First-principles data

LiNbO3-type ZnGeO3 (R3c), (11-20) surface, 5.0 Å film by PBEsol → ⟨d_NN⟩ 1.869 Å, height difference between the highest and lowest nuclei in the film 4.400 Å, shortest interatomic distance 1.776 Å
NiAs-type SnCu(10-10) slab, slab thickness = 7.1 Å by r2SCAN (remark: doubtful: it includes the strain energy of another functional's geometry) → specific surface energy 0.97 J m-2
Ta2NbTe6(010) slab (C2/m, monoclinic), slab thickness = 5.4 Å by r2SCAN → work function φ 5.24 eV
GeSb2Te4 (R3m, rhombohedral), 2D slab, 1-layer slab by rev-vdW-DF2 (remark: doubtful) → EA 4.94 eV
Ga3AlN2As2 (P3m1, trigonal) by AM05 → mean density of states in a window of roughly ±0.4 eV centred on E_F 0.132 states/eV per atom
Ba2LaNbO6 (C2/m, monoclinic) by HSE06@PBE → calculated energy band gap 4.98 eV
SnSiO4(100) slab (P-421m, tetragonal), slab thickness = 4.5 Å by PBE → calculated energy band gap 2.52 eV
1T-PtSe2 (P-3m1) by rev-vdW-DF2 → a-axis length 3.781 Å, cell parameter along the c axis 4.987 Å, mass per unit volume 9.498 g/cc, ⟨d_NN⟩ 2.536 Å, average layer spacing d_avg 4.987 Å; vs experimental value: a = 3.72, c = 5.06 Å (CdI2 type (C6)), density 9.53 g/cm³
MoB-type WB, Ta_W defect, 25% Ta-doped by PBE → mean density of states in a window of roughly ±0.4 eV centred on E_F 0.291 states/eV per atom
NbBi(110) slab (I41md, tetragonal), slab thickness = 4.1 Å by PBE → ⟨d_NN⟩ 2.709 Å, height difference between the highest and lowest nuclei in the film 3.595 Å, shortest interatomic distance 2.562 Å
SnGeO4 (P21/c), (001) surface, 4.9 Å film by HSE06 → calculated smallest direct gap 2.548 eV
Ge2SiN4 (Pm), Al substituting for Ge (site 2 of 4), 1 in 8 by PBE (remark: doubtful: it includes the strain energy of another functional's geometry) → substitutional energy -1.53 eV
GaBP2 (P3m1, trigonal), neutral P_Ga defect, 36-atom cell, chemical potentials of the pure elements by LDA (remark: doubtful: it includes the strain energy of another functional's geometry) → E_form 1.39 eV
Sb4S3Te3 (C2/m, monoclinic) by LDA → shortest interatomic distance 2.640 Å
alpha-quartz GeO2(0001) slab, slab thickness = 7.5 Å by PBEsol → ionization energy 8.03 eV
Ge3Si5 (Cm, monoclinic), neutral V_Si defect (site 4 of 5), supercell size: 32 atoms, chemical potential limit: Ge-rich by SevenNet-l3i5 (machine-learned potential) → E_form 1.74 eV
antifluorite Na2S, neutral V_Na defect, 48-atom host supercell by PBEsol → net spin magnetic moment per cell 0.976 Bohr magnetons, largest on-site spin moment 0.064 Bohr magnetons
NbP(110) slab (I41md, tetragonal), slab thickness = 7.0 Å by LDA → work function φ 4.25 eV
MoP (P63/mmc) by WC → mean density of states in a window of roughly ±0.4 eV centred on E_F 0.418 states/eV per atom
Na4O12IBr3 (R3, rhombohedral) by PBE → directionally averaged hole effective mass (harmonic mean) 4.250 m_0
ZrN (P63/mmc, hexagonal) by PBE → mean density of states in a window of roughly ±0.4 eV centred on E_F 0.274 states/eV per atom
body-centered tetragonal In by RPBE → calculated energy band gap 0.00 eV; vs experimental value: band gap 0 eV (a metal, no gap)
MgZn5O6 (P3m1, trigonal), neutral Zn_i defect, 36-atom cell, chemical potentials of the pure elements by PBE → E_form 3.38 eV
Cd3Hg3Se2Te4 (P3m1), In substituting for Cd (next to 3 Se and 1 Te), 1 in 9 by PW91 (remark: doubtful: the moment doesn't fit the electron count, so bands are partly filled on this k-mesh) → net spin magnetic moment per cell 0.556 Bohr magnetons, largest on-site spin moment 0.135 Bohr magnetons
In4Sb3P (P-43m, cubic) by PET-MAD-S 1.6 (machine-learned potential) → bulk modulus B_0 47 GPa
InGaAsSb(11-20) slab (R3m, rhombohedral), slab thickness = 4.4 Å by PBE → ionization energy 4.97 eV
hexagonal ZnS(10-10) slab, slab thickness = 16.4 Å by PBE (remark: doubtful: it includes the strain energy of another functional's geometry) → specific surface energy 0.37 J m-2
Li4CaN2(110) slab (I41/amd, tetragonal), slab thickness = 4.0 Å by PBEsol → specific surface energy 1.60 J m-2
WMoTe4 (Cm, monoclinic), 2D slab, 1-layer slab by PBE+D3(BJ) → ionization energy 4.74 eV
SnSi3C4 (P3m1), Sc substituting for Sn, under +1.5% of biaxial strain in the (0001) plane (on the ordered crystal's own axes), 1 in 4 by rSCAN → net spin magnetic moment per cell 1 Bohr magnetons, largest on-site spin moment 0.120 Bohr magnetons
WVS4 (P-6m2, hexagonal), neutral v_W defect, 24-atom cell, chemical potentials of the pure elements by PET-OMat-S (machine-learned potential) (remark: doubtful: it includes the strain energy of another functional's geometry) → E_form 6.15 eV
Zr3Pd4Si2 (P-62m) by LDA → calculated energy band gap 0.00 eV